Computed values

[r²SCAN-D4/SMD//B3LYP-D4] H₃O⁺-mediated Ga–P bond hydrolysis in Ga(OH)₂(H₂O)–PH₂ (GaP cluster model) in aqueous solution, 2 further explicit waters, etchant at 1 mol/L, hydrolysis (remark: this method missed its lab check; a structure keeps a stray imaginary mode; includes the metal's uptake of water; the metal may hold too few waters): free-energy change at 25 °C from the separated reactants to the intermediate with the bond unbroken and no new group besides water on the metal = -11.7 kJ mol⁻¹